DFT results

compound, case, method, remark, result
monoclinic HfO2, "silver-for-hafnium substitution (Ag_Hf), net spin 0 μB at charge -1 and 1 μB at charge -2", r²SCAN, "such barriers missed their lab check, and real ones can be far lower", "electron capture barrier Eb (classical, CCD, initial charge state q = -1) 0.97 eV; Marcus barrier for conduction-band electron capture by the -1 charge state 0.97 eV"
monoclinic Ga2O3, "tungsten-for-gallium substitution (W_Ga), on the Ga site with 6 O neighbours at a mean 2.00 Å, net spin 1 μB at charge +2 and 2 μB at charge +1", DD-r2SCAN, "the carrier changes its orbital on the way; the host also self-traps holes; from an extrapolated curve; such barriers missed their lab check, and real ones can be far lower", classical hole capture barrier at charge +1 from the configuration coordinate diagram 1.53 eV